Computed values

| compound | symmetry | case | method | remark | a_iso(¹¹B) [MHz] | axial part b of the boron-11 hyperfine tensor (where A∥ = a + 2b) [MHz] |
|---|---|---|---|---|---|---|
| boron nitride | F-43m | Cr atom occupying a B lattice site (Cr_B), charge -2, spin 5/2, about Td symmetry, nucleus: B with 4 N at 1.48 to 1.59 Å, 2.58 Å from the atom with the most spin, mean of 12 alike | r2SCAN on HSE06 geometries | in a test radical the isotropic part was over 25% off the all-electron value | 2.63 | 1.07 |